1. TaCoTe₂ (#14): vdW-DF3-opt1 mean density of states in a window of roughly ±0.4 eV centred on E_F 0.710 states/eV per atom